Simulation summary

## M-phase (P21/c) HfO₂ (1̄11) film with 6 layers of metal ions and vacuum on both sides, 2×1 cell, bare, doped with 2 La for Hf and 1 O vacancy per 87 Å² cell, dopants in the outermost cation layer
r²SCAN on r²SCAN+rVV10 geometries results
remark: the same calculation in r2SCAN+rVV10 missed its lab check
E_seg vs. slab center (negative favors segregation): -1.955 eV per La